First-principles data

Calculations on a near-interfacial V_Si center in a Si₂N₂O-on-Si(001) stack (depth 3.5 Å in Si (interface 1), site coordinated by 4 Si) with r2SCAN (remark: one site in one model; one charge is only metastable; a nearby site is lower; a lower state of another sort isn't counted; a broken-symmetry spin state; the same calculation in HSE06 missed its lab check) yield a thermodynamic transition level ε(+2/+1) relative to the Si valence band maximum of -0.33 eV and a thermodynamic transition level ε(-1/-2) relative to the Si valence band maximum of 0.86 eV.